Crystal, Space group, Case, Theory, Result, observed
trigonal AgRhS2, P3m1, -, HSE06, formation energy from the elements -0.48 eV atom⁻¹, -
rhombohedral Ba2MgCu, R3m, -, HISS, density of electronic states g(E) within roughly 0.2 eV on either side of the Fermi level 0.743 states/eV per atom; mean magnitude of the group velocity on the Fermi surface 4.347 10⁵ m/s, -
BaLaTi2O5, P4/mmm, -, r2SCAN, formation energy from the elements -3.26 eV atom⁻¹, -
SrMoF6, P312, -, PBEsol, formation energy from the elements -2.99 eV atom⁻¹, -
AlN, Fm-3m, -1% biaxial strain in the (110) plane, B1WC, theoretical E_gap 5.92 eV, "unstrained AlN (hexagonal): band gap 6.2 eV (300 K, direct)"
Ta2ZnC, R3m, -, HSE06, wavenumber of the lowest-lying optical phonon at the Brillouin zone centre (negative if imaginary) 106.0 cm⁻¹, -
tetragonal MgYSn2, P4/mmm, -, vdW-DF, density of electronic states g(E) within roughly 0.2 eV on either side of the Fermi level 0.494 states/eV per atom; mean magnitude of the group velocity on the Fermi surface 7.114 10⁵ m/s, -
Ba3As2O8, R-3m, -, r2SCAN, ε_s 18.5, -